Formula & System & Functional & Remark & Minimum nonbonded C(ads)···O(surf) distance [Å] & Largest adsorption-induced change in C-C bond length [Å] & Largest change in carbon-oxygen bond length on adsorption [Å] \\
\hline
benzaldehyde adsorbed on amorphous SiO2 with 4.1 F per nm² & molecularly adsorbed at 0.69 per nm² & r2SCAN+rVV10 & one small patch, and a learned potential made the glass; the surface is metastable, as it has a lower form & 2.73 & -0.014 & 0.010 \\